First-principles data

Formula  System  Functional  Remark  Result
underdense amorphous InGaZnO₄ of density 4.75 g/cm³  Zn atom (with a share of the trapped electrons; neighbours O at 1.96, 2.05 and 2.05 Å; nearest metal In at 2.70 Å; 3.64 Å from the defect) at interstitial H (charge -1; as a hydroxyl; nearest metals Zn at 2.5 Å, In at 2.9 Å, Ga at 3.3 Å, Ga at 3.4 Å and Zn at 3.6 Å)  DFT (r2SCAN)  such values missed their lab check; a learned potential made the glass; it may ionize in a larger cell; metals trap two of the electrons, and in HSE06 such forms are almost never as stable as charge +1  ⁶⁷Zn quadrupolar coupling constant C_Q 27.9 MHz; electric field gradient asymmetry parameter 0.32
amorphous In-Ga-Zn oxide (In:Ga:Zn = 1:1:2)  Zn atom (bonded to 4 O; 2.60 Å from the defect) at interstitial H (charge +1; as a hydroxyl; nearest metals Ga at 2.3 Å, Zn at 2.4 Å, Zn at 2.5 Å, Zn at 2.6 Å and In at 3.1 Å)  DFT (r2SCAN)  such values missed their lab check; a learned potential made the glass  ⁶⁷Zn quadrupolar coupling constant C_Q 30.5 MHz; electric field gradient asymmetry parameter 0.88
amorphous In-Zn-O with In:Zn = 1:3  Zn atom (bonded to 4 O; 2.46 Å from the defect) at an O vacancy (charge 0; the missing O was bonded to 1 In and 3 Zn; nearest metals Zn at 1.4 Å, Zn at 1.8 Å, In at 2.0 Å, Zn at 2.5 Å and Zn at 3.1 Å)  LAK on r2SCAN geometries  such values missed their lab check; a learned potential made the glass; the structure isn't a minimum in HSE06; the sign means little, as η is near 1  ⁶⁷Zn quadrupolar coupling constant C_Q 15.4 MHz
amorphous In-Ga-Zn oxide (In:Ga:Zn = 2:1:3)  Zn atom (bonded to 5 O; 3.71 Å from the defect) at an O vacancy (charge 0; the missing O was bonded to 2 In and 2 Zn; nearest metals Zn at 1.6 Å, In at 1.7 Å, In at 2.4 Å, Zn at 2.4 Å and Zn at 3.7 Å)  LAK on r2SCAN geometries  such values missed their lab check; a learned potential made the glass  ⁶⁷Zn quadrupolar coupling constant C_Q 17.0 MHz